Sr9Cu6Hf7O20S6 (space group P2/m, no. 10), element: Cu, temperature: 600, vacancies: 0 by PET-MAD corrected by r2SCAN+U, by classical dynamics -> log10 of Cu's tracer diffusion coefficient (or its upper limit) at 600 K in the perfect crystal, in dynamics under a potential corrected by DFT -5.40 cm²/s, log10 of Cu's ionic conductivity (or its upper limit) at 600 K in the perfect crystal, in dynamics under a potential corrected by DFT -0.75 S/cm, activation energy of Cu's diffusion in the perfect crystal, in dynamics under a potential corrected by DFT 0.20 eV